First-principles data

Zr4I8BrCl3 in Cm / MACE-MPA-0 (machine-learned potential) (remark: doubtful: it includes the strain energy of another functional's geometry) / formation energy: -1.4 eV/atom
FeIr2 in P-3m1, (11-20) surface, 6.7 Å film / MGGAC / density of states within about 0.2 eV of the Fermi level: 0.912 states/eV per atom / spin polarisation near the Fermi level: -11.66 % / largest spin moment on one atom: 3.392 μB
GeS<sub>2</sub> in P4<sub>2</sub>/nmc, vanadium substitutional on Ge, 1 in 8 / vdW-DF-cx / substitution energy: -1.1 eV
magnesium zinc selenide (Mg<sub>3</sub>Zn<sub>4</sub>Se<sub>7</sub>) in R3m, neutral Va<sub>Zn</sub> (site 4 of 4), 42-atom cell / HSE06 (remark: doubtful) / theoretical widest gap near the Fermi level: 2.223 eV
Ir-Rh compound Ir<sub>3</sub>Rh in P4/mmm, neutral Ir<sub>Rh</sub>, 32-atom cell, Ir-rich / r2SCAN+SOC / formation energy: 0.0 eV
SnGeO<sub>4</sub>(100) in Pmmm, 7.6 Å film / optB86b-vdW (remark: doubtful: it includes the strain energy of another functional's geometry) / surface energy: 2.1 J/m2
tantalum niobium silicide (TaNb<sub>2</sub>Si<sub>6</sub>) in C222, (001) slab, 6.6 Å film / PBEsol+DMFT / largest lasting moment of a d shell in the paramagnet: 0.172 μB / largest instantaneous moment of a d shell: 1.750 μB / mass enhancement of the quasiparticles: 1.062
In2SnGeTe4 in P2/m / r2SCAN+SOC / formation energy: -0.2 eV/atom